DFT results

InGaZnO4 in the amorphous state, Ga atom (neighbours O at 1.80, 1.86 and 1.98 Å; H at 1.55 Å; nearest metal Zn at 2.77 Å; 1.55 Å from the defect) at an O vacancy holding one H (charge -1; as H on metal; the missing O was bonded to 2 Ga and 1 Zn; nearest metals Ga at 1.6 Å, Zn at 1.6 Å, Ga at 1.9 Å, Zn at 3.6 Å and Ga at 3.8 Å) | HSE06 on r²SCAN geometries (remark: such values missed their lab check; a learned potential made the glass; metals trap two of the electrons, and in HSE06 such forms are almost never as stable as charge +1; includes a lasting rearrangement of the glass; the sign means little, as η is near 1) | ⁷¹Ga quadrupolar coupling constant C_Q 29.7 MHz | η (EFG) 0.90